Computed values

transition state of the gas-phase ligand exchange Ti(N(CH3)2)4 + SiH(CH3)3 → TiH(N(CH3)2)3 + Si(CH3)3(N(CH3)2), along the singlet reaction coordinate by ωB97X-D3(BJ) -> magnitude of ν_imag 49 1/cm, additional inter-reactant Ti–Si bond distance 2.94 Å, Ti–Si Mayer BO (additional inter-reactant bond) 0.15, Hirshfeld charge of the first reactant fragment 0.11 e
transition state of the gas-phase protolysis Rh(MeCp)(chd) + PH3 → Rh(PH2)(chd) + MeCpH, singlet path; MeCpH: 1-methylcyclopentadiene, chd: 1,3-cyclohexadiene by ωB97X-D3(BJ) -> magnitude of ν_imag 1231 1/cm, Hirshfeld charge of the first reactant fragment 0.03 e
the transition state of the gas-phase protolysis GaH(C2H5)2 + H2 → GaH2(C2H5) + C2H6, singlet path by ωB97X-D3(BJ) -> magnitude of ν_imag 1482 1/cm, additional inter-reactant Ga–H bond distance 1.68 Å, Ga–H Mayer BO (additional inter-reactant bond) 0.31, Hirshfeld charge of the first reactant fragment 0.02 e
second transition state in the aqueous cleavage of the Ti-N bond of Ti(OH)3-NHTi(OH)3 (a cluster model of the oxidised surface of a nitride of Ti) by two HF, 3 further explicit waters, etchant at 1 mol/L, its parts already together, a path on which the metal first binds the new group; at this point: Ti-F forms by B3LYP-D4/C-PCM -> magnitude of the imaginary frequency ν‡ 102 1/cm